DFT results

| Crystal | Case | Theory | Remark | Result |
|---|---|---|---|---|
| a-HfO$_{2}$ with OH coverage of 6.7 nm⁻² | C atom (bonded to 3 H and C; the higher in binding energy of 2 such) of intact adsorbed iPrOH, coverage 0.84 per nm² | PBEsol ΔSCF on r2SCAN+rVV10 geometries | not checked against measurements; one small patch, and a learned potential made the glass | core-level C 1s binding-energy shift (relative to C bonded to 3 H and C in gaseous iPrOH, 1.52 Å from its heavy neighbour) -0.96 eV |
| α-cristobalite SiO2(101) with 4.9 single silanols per nm² | C atom (in C6H20N4Ta; bonded to 3 H and N; one of 6 alike) of the adsorbed product of the step O-Ta(NMe2)4* + NH3 → O-Ta(NH2)(NMe2)3* + HNMe2 (earlier: Ta(NMe2)5 binds at O-H and loses NMe2 as HNMe2), coverage 0.61 per nm² | r2SCAN ΔSCF on r2SCAN+rVV10 geometries | not checked against measurements; the product may have lower forms | core-level C 1s binding-energy shift relative to C bonded to 3 H and N in gaseous Ta(NMe2)5 0.73 eV; initial-state part of the C 1s shift (relative to C bonded to 3 H and N in gaseous Ta(NMe2)5) 1.14 eV; final-state (screening) part of the C 1s shift (relative to C bonded to 3 H and N in gaseous Ta(NMe2)5) -0.41 eV |
| α-Al$_{2}$O$_{3}$ (0001) (hydroxylated, bridging OH: 15.3 nm⁻²) | C atom (in a molecule with no bond to the surface; bonded to 2 H, N and C) of intact adsorbed BuNH2, coverage 0.73 per nm² | HSE06 ΔSCF on r2SCAN+rVV10 geometries | not checked against measurements | core-level C 1s binding-energy shift (relative to C bonded to 2 H, N and C in gaseous BuNH2) -0.89 eV |